Calculated properties

Crystal; Case; Functional; Remark; IR intensity per cell with the field normal to the surface [km/mol]
SiO2 (amorphous, surface OH: 4.1 nm⁻²); "band of the antisymmetric Mo-O stretch of O bonded to Mo and Si (mixed with the Si-O stretch of OH bonded to Si; one mode per cell) at the reacting site after the step O-H* + O-MoCl4* → (O)2MoCl3* + HCl (earlier: MoCl5 binds at O-H and loses Cl as HCl), 1.5 nm² cell"; PBEsol; "not checked against measurements; one small patch, and a learned potential made the glass; the product may have lower forms"; 0.5
(-111) facet of monoclinic HfO2 hydroxylated to 2.3 terminal and 2.3 bridging OH sites per nm²; band of the bend of OH bonded to Hf (one mode per cell) at the reacting site before the step O-H* + HfCl4 → O-HfCl3* + HCl, 1.3 nm² cell; rev-vdW-DF2; not checked against measurements; 23
bare Si(001)-2×1; band of the Si-H stretch of SiH2 bonded to C and Si (2 modes per cell) at the reacting site after the step SiH3CH3(g) → SiH2CH3* + H* (at the two atoms of one dimer (bare Si and bare Si)), 2.4 nm² cell; rev-vdW-DF2; "not checked against measurements; the product may have lower forms"; 14
NH2/NH-terminated β-Si3N4(0001) (6.0 NH2 nm⁻², 6.0 NH nm⁻²); band of the N-H stretch of weakly hydrogen-bonded NH bonded to two Si (2 modes per cell) at the reacting site before the step N-H* + SiH2I2 → N-SiH2I* + HI, 1.5 nm² cell; r2SCAN+rVV10; not checked against measurements; 22
(0001)-oriented α-Al2O3 with a hydroxylated surface (15.3 bridging OH sites/nm²); band of the O-H stretch of hydrogen-bonded OH bonded to two Al (one mode per cell) at the reacting site before the step O-H* + SiMe3(NMe2) → O-SiMe3* + HNMe2, 1.4 nm² cell; PBEsol; not checked against measurements; 0.2
(3 OH + H2O)/AlN(0001) with one adsorbate atop every surface Al; "band of the O-H stretch of hydrogen-bonded OH2 bonded to Al (the 4th highest in wavenumber of 6 such; one mode per cell), 1.0 nm² cell"; PBEsol; "not checked against measurements; the slab has an unscreened polarization field"; 4.1
Ge(100)-(2×1), with one H on each dimer atom; band of the bend of GeH bonded to three Ge (4 modes per cell) at the reacting site after the step Ge-H* + MoO2Cl2 → Ge-MoO2Cl* + HCl, 1.3 nm² cell; PBEsol; "not checked against measurements; the product may have lower forms"; 0.5